Computed values

r2SCAN+rVV10 gives tetrakis(dimethylamido)hafnium adsorbed on a full inhibitor layer of trimethoxy(propyl)silane (bound by Si(nPr)(OMe)3 + H* → SiC5H13O2* + CH4O; 2.3 per nm²), less one molecule per cell, on m-ZrO2(-111) hydroxylated with 4.5 bridging OH nm⁻² (1.33 nm² supercell) a shortest nitrogen–zirconium distance, from the molecule to the surface of 2.37 Å, a shortest hafnium–oxygen distance, from the molecule to the surface of 2.20 Å, a height of the precursor Hf atom above the topmost heavy atom of the undisturbed layer of -3.0 Å and a net Bader charge of the adsorbed molecule of 0.11 e.